DFT results

PBEsol+DMFT predicts that orthorhombic La2Co4AsP3 [Amm2, orthorhombic] has a largest paramagnetic-state d-shell local moment at long times of 0.384 μ_B, a largest instantaneous d-electron local moment of 1.416 μ_B and a quasiparticle mass enhancement 1/Z of 1.623.
PBEsol+DMFT gives NaPVO4 [I-4] a largest paramagnetic-state d-shell local moment at long times of 2.914 μ_B and a largest instantaneous d-electron local moment of 2.976 μ_B.
PBEsol+DMFT predicts that C38-type manganese aluminum germanide (-1% uniaxial strain along [001]) has a largest paramagnetic-state d-shell local moment at long times of 2.073 μ_B and a largest instantaneous d-electron local moment of 2.658 μ_B.
PBEsol+DMFT gives Mg2Ni [I4/mcm] a largest paramagnetic-state d-shell local moment at long times of 0.021 μ_B, a largest instantaneous d-electron local moment of 0.833 μ_B and a quasiparticle mass enhancement 1/Z of 1.088.
PBEsol+DMFT predicts that tetragonal BaSrCaRuO6 [I-4, tetragonal] has a largest paramagnetic-state d-shell local moment at long times of 1.406 μ_B, a largest instantaneous d-electron local moment of 2.088 μ_B and a quasiparticle mass enhancement 1/Z of 2.212.
PBEsol+DMFT predicts that tetragonal In2Sc5TiAg4 [I4/mmm, tetragonal] has a largest paramagnetic-state d-shell local moment at long times of 1.476 μ_B and a largest instantaneous d-electron local moment of 2.069 μ_B.
PBEsol+DMFT predicts that monoclinic Ti2SSeTe2 [Pm, monoclinic] (on the lattice of Hf2SSeTe2) has a largest paramagnetic-state d-shell local moment at long times of 0.093 μ_B, a largest instantaneous d-electron local moment of 1.477 μ_B and a quasiparticle mass enhancement 1/Z of 1.163.
PBEsol+DMFT gives hexagonal NbAl5 [P6322, hexagonal] a largest paramagnetic-state d-shell local moment at long times of 0.227 μ_B, a largest instantaneous d-electron local moment of 1.766 μ_B and a quasiparticle mass enhancement 1/Z of 1.092.
PBEsol+DMFT gives tetragonal BaFeRhP2 [I-4m2, tetragonal] (-0.5% uniaxial strain along [001]) a largest paramagnetic-state d-shell local moment at long times of 0.197 μ_B, a largest instantaneous d-electron local moment of 1.754 μ_B and a quasiparticle mass enhancement 1/Z of 1.218.
PBEsol+DMFT gives tetragonal CaCo2Si2 [I4/mmm, tetragonal] a largest paramagnetic-state d-shell local moment at long times of 0.065 μ_B, a largest instantaneous d-electron local moment of 1.349 μ_B and a quasiparticle mass enhancement 1/Z of 1.208.
PBEsol+DMFT gives cubic Ru2Si [Fm-3m, cubic] a largest paramagnetic-state d-shell local moment at long times of 0.193 μ_B, a largest instantaneous d-electron local moment of 1.510 μ_B and a quasiparticle mass enhancement 1/Z of 1.270.
PBEsol+DMFT predicts that tetragonal Ba2V2Se2OF2 [I4/mmm, tetragonal] (+1.5% uniaxial strain along [100], other dimensions held) (remark: not the ground state) has a largest paramagnetic-state d-shell local moment at long times of 2.918 μ_B and a largest instantaneous d-electron local moment of 3.018 μ_B.
PBEsol+DMFT gives trigonal VWP2 [P-3m1, trigonal] a largest paramagnetic-state d-shell local moment at long times of 0.157 μ_B, a largest instantaneous d-electron local moment of 1.845 μ_B and a quasiparticle mass enhancement 1/Z of 1.164.
PBEsol+DMFT gives hexagonal Sc3Pd2Al3Si [P-62m, hexagonal] a largest paramagnetic-state d-shell local moment at long times of 0.000 μ_B, a largest instantaneous d-electron local moment of 0.748 μ_B and a quasiparticle mass enhancement 1/Z of 1.003.
PBEsol+DMFT gives rhombohedral ZrTi3Te8 [R-3m, rhombohedral] (-1% uniaxial strain along [1-100]) a largest paramagnetic-state d-shell local moment at long times of 0.131 μ_B, a largest instantaneous d-electron local moment of 1.536 μ_B and a quasiparticle mass enhancement 1/Z of 1.129.
PBEsol+DMFT gives Pt3Pd3Ge2Si [P-6] a largest paramagnetic-state d-shell local moment at long times of 0.007 μ_B, a largest instantaneous d-electron local moment of 0.732 μ_B and a quasiparticle mass enhancement 1/Z of 1.011.
PBEsol+DMFT gives TiAuGa [F-43m] a largest paramagnetic-state d-shell local moment at long times of 0.052 μ_B and a largest instantaneous d-electron local moment of 1.627 μ_B.
PBEsol+DMFT predicts that trigonal WMoSSe3 [P3m1, trigonal] has a largest paramagnetic-state d-shell local moment at long times of 0.036 μ_B and a largest instantaneous d-electron local moment of 1.744 μ_B.
PBEsol+DMFT predicts that orthorhombic VCu5 [Cmmm, orthorhombic] (remark: not the ground state) has a largest paramagnetic-state d-shell local moment at long times of 2.499 μ_B and a largest instantaneous d-electron local moment of 2.930 μ_B.
PBEsol+DMFT predicts that Rh2CdMg3 [Cmmm] has a largest paramagnetic-state d-shell local moment at long times of 0.063 μ_B, a largest instantaneous d-electron local moment of 0.957 μ_B and a quasiparticle mass enhancement 1/Z of 1.079.
PBEsol+DMFT predicts that rhombohedral nickel metasilicate (NiSiO3) [R-3, rhombohedral] has a largest paramagnetic-state d-shell local moment at long times of 1.883 μ_B and a largest instantaneous d-electron local moment of 1.913 μ_B.
PBEsol+DMFT predicts that orthorhombic InGaV2As4 [Amm2, orthorhombic] has a largest paramagnetic-state d-shell local moment at long times of 2.191 μ_B and a largest instantaneous d-electron local moment of 2.595 μ_B.
PBEsol+DMFT predicts that tetragonal Ba2VO4 [I4/mmm, tetragonal] (+2% biaxial strain in the (100) plane) has a largest paramagnetic-state d-shell local moment at long times of 0.959 μ_B and a largest instantaneous d-electron local moment of 1.560 μ_B.
PBEsol+DMFT gives rhombohedral NiAl4 [R-3m, rhombohedral] a largest paramagnetic-state d-shell local moment at long times of 0.056 μ_B, a largest instantaneous d-electron local moment of 0.943 μ_B and a quasiparticle mass enhancement 1/Z of 1.081.